Cu6 In1 Zn5 (space group Cmmm) / r²SCAN / g(EF) 0.23 per eV per atom
Fe1 N1 Pt1 V2 (space group P4/mmm) / r²SCAN / g(EF) 0.74 per eV per atom
Sc6Co5Ru (space group Immm) / r²SCAN / g(EF) 0.26 per eV per atom
Ag4 F7 Zn1 (space group C2/m) / r²SCAN / g(EF) 0.39 per eV per atom
Ag1 Ge4 La2 Zn3 (space group P-4m2) / r²SCAN / g(EF) 0.16 per eV per atom
La2 Mg5 Zn12 (space group R-3m) / r²SCAN / g(EF) 0.29 per eV per atom
Mn1 P1 V1 (space group P-62m) / r²SCAN / g(EF) 0.51 per eV per atom
Sc2CoAu (space group P4/mmm) / r²SCAN / g(EF) 0.47 per eV per atom
antiperovskite Fe3RhN / r²SCAN / g(EF) 0.61 per eV per atom
Ag1 Au4 V1 (space group Pmmm) / r²SCAN / g(EF) 0.44 per eV per atom
B2 Fe1 W2 (space group Immm) / r²SCAN / g(EF) 0.41 per eV per atom
Sr3Mg2In3 (space group Cmcm) / r²SCAN / g(EF) 0.69 per eV per atom
In2 Ta1 Ti1 (space group P4/mmm) / r²SCAN / g(EF) 0.46 per eV per atom
BaPd2As2 (space group P4/nmm) / r²SCAN / g(EF) 0.56 per eV per atom
ZrNbB3 (space group Cmcm) / r²SCAN / g(EF) 0.15 per eV per atom
Bi2 La1 Zn1 (space group I4/mmm) / r2SCAN+rVV10 / g(EF) 0.40 per eV per atom
As4 Ca3 Mg2 Ni2 (space group P-3m1) / r²SCAN / g(EF) 0.37 per eV per atom
C15 YPt2 / r²SCAN / g(EF) 0.45 per eV per atom
Cu1 In1 Te3 Ti1 (space group P2_1/m) / r2SCAN+rVV10 / g(EF) 0.11 per eV per atom
Fe2 Ir1 W1 (space group I-4m2) / r²SCAN / g(EF) 0.72 per eV per atom
Cr1 Rh2 Si1 (space group Cmcm) / r²SCAN / g(EF) 0.45 per eV per atom
Pt1 Si1 Sn2 Sr1 (space group I4mm) / r²SCAN / g(EF) 0.27 per eV per atom
Ga1 In5 Sr1 (space group P4/mmm) / r²SCAN / g(EF) 0.37 per eV per atom
Ag1 Ca1 Cl6 Mn1 (space group P-31c) / r2SCAN+U / g(EF) 0.23 per eV per atom
As1 Ca1 Pt5 (space group R-3) / r²SCAN / g(EF) 0.55 per eV per atom
Al3 Cu1 Pd1 (space group Cmc2_1) / r²SCAN / g(EF) 0.15 per eV per atom
Au1 La2 Pt2 (space group P4/mbm) / r²SCAN / g(EF) 0.68 per eV per atom
In5 Nd1 Rh1 (space group P4/mmm) / r²SCAN / g(EF) 0.26 per eV per atom
Ga4 Mg3 Pd4 (space group Immm) / r²SCAN / g(EF) 0.31 per eV per atom
Ir1 La8 Pt2 Rh1 (space group P2/m) / r²SCAN / g(EF) 0.76 per eV per atom
Al1 C2 Sn1 Ti4 (space group P-6m2) / r²SCAN / g(EF) 0.35 per eV per atom
Au2 Ba1 Sb1 Sn1 (space group I-4m2) / r2SCAN+rVV10 / g(EF) 0.34 per eV per atom